| compound | symmetry | system | functional | remark | result |
|---|---|---|---|---|---|
| BiSb3Te6 | - | neutral Te-site vacancy (site 3 of 6) in a sheet, 20-atom cell, from the pure elements | PBE+D3 | doubtful: it includes the strain energy of another functional's geometry | defect formation enthalpy ΔHf 1.82 eV |
| SnSiS2Se2 | P1 | - | PBEsol+D3 | doubtful: it includes the strain energy of another functional's geometry | enthalpy of mixing ΔH_mix from the P1 end members SiSSe and SnSSe -13.56 meV per atom |